compound & space group & method & maximum phonon frequency at Γ (simulation cell) [1/cm] \\
\hline
Al2BaSe4 & #66 & r²SCAN & 434.9 \\